{"compound": "α-NaS", "space_group": "P-62m", "system": "Cl substituting for S (site 2 of 2), 16.7% Cl", "method": "PBEsol0", "remark": "doubtful", "total magnetization of the cell [Bohr magnetons]": 0.333, "maximum site-projected spin moment [Bohr magnetons]": 0.168}